DFT results

## amorphous Ga-Zn oxide (Ga:Zn = 1:2), Zn atom (neighbours O at 1.89, 1.95 and 2.09 Å; H at 1.61 Å; nearest metal Zn at 2.89 Å; 1.61 Å from the defect) at interstitial H (charge -1; as H on metal; nearest metals Zn at 1.6 Å, Zn at 1.6 Å, Ga at 3.0 Å, Zn at 3.5 Å and Zn at 3.6 Å)
HSE06 on r2SCAN geometries results
remark: such values missed their lab check; a learned potential made the glass; usually not the lowest form at this charge; includes a lasting rearrangement of the glass
quadrupole coupling C_Q of ⁶⁷Zn: 24.0 MHz
field-gradient asymmetry η: 0.52